DFT results

HfZrO4 [Pc], complex of an Al substitutional on Zr and a C substitutional on O, polar orthorhombic phase, Hf and Zr in alternate (001) planes, charge 0, spin 1/2, on the O site with 1 Hf and 2 Zr at a mean 2.11 Å, about C1 symmetry, nucleus: Zr with 7 O at 2.11 to 2.29 Å, 3.09 Å from the atom with the most spin | DD-PBE0 on HSE06 geometries | ⁹¹Zr quadrupole coupling constant CQ: 15.6 MHz | local spin population from Voronoi analysis: 0.010 electrons
monoclinic ZrO2 [P2_1/c], complex of a Ga substitutional on Zr and a Ta substitutional on Zr, charge +1, spin 1/2, about C1 symmetry, nucleus: Zr with 7 O at 2.04 to 2.30 Å, 2.3 Å from the atom with the most spin | r2SCAN on HSE06 geometries (remark: a lower, rearranged state exists) | ⁹¹Zr quadrupole coupling constant CQ: -27.7 MHz | local spin population from Voronoi analysis: -0.012 electrons